Calculated properties

Mg3Zn5O8 [Pm], -1% uniaxial strain along [001]
functional: PW91
electron effective mass: 0.24 m_e

orthorhombic Sb2V2P3Cl3 [Pmm2], external pressure of 0.5 GPa
functional: DFT (PBEsol)
volume: 21.3 Å³/atom

trigonal Pt6GeSi2 [P31m], ε_biax = +0.75% in the (0001) plane
functional: DFT (PBEsol)
calculated band gap: 0.00 eV

Al2S3 [R-3c], +1% biaxial strain in the (0001) plane
functional: PW91
calculated smallest direct gap: 2.813 eV
experimental value: unstrained Al2S3 (α, P61): band gap = 4.1 eV (300 K)

ZrWSn2Se4S4 [C2/m], +1.5% biaxial strain in the (100) plane
functional: MS2
calculated band gap: 0.00 eV

YSc5N6 [Pmmm]
functional: MACE-MPA-0 (machine-learned potential)
formation energy: -1.89 eV/atom

orthorhombic TaW3Si3Ge [Pmm2]
functional: DFT (PBEsol)
lattice constant a: 2.734 Å
lattice constant b: 4.842 Å
lattice constant c: 9.050 Å
density: 12.33 g/cm³
mean distance to the nearest neighbour: 2.609 Å
shortest distance from Ta to its first shell of neighbours: 2.671 Å

Ba3HfZr2O9 [Cmmm], +3% biaxial strain in the (001) plane
functional: HSE06@PBE
calculated smallest direct gap: 5.133 eV